Formula, Space group, Case, Method, Substitution energy [eV]
KInP2S7, C2, "Ge substituting for P, 1 in 6", r2SCAN, 1.07